Calculations on Cs2Cd3S6 (C2/c) with r2SCAN+rVV10 yield a volume of 28.1 Å³/atom.
Calculations on SnBe2SiAs4 (I-4) with r²SCAN yield a volume of 20.6 Å³/atom.